beta-Ga2O3 (space group C2/m), Fe on Ga's site next to Zn on Ga's site, charge +2, spin 3, on the Ga site with 4 O at a mean 1.84 Å and the Ga site with 6 O at a mean 2.00 Å, about C1 symmetry by DD-PBE0 on HSE06 geometries (remark: the ground state is unsure) -> total net spin on iron atoms 3.63 electrons, total net spin on gallium atoms -0.01 electrons, total net spin on oxygen atoms 2.38 electrons, total net spin on zinc atoms 0.01 electrons